DFT results

cubic LiBr in No. 221; r2SCAN meta-GGA (remark: doubtful: it includes the strain energy of another functional's geometry); energy relative to the wurtzite structure 295.1 meV/atom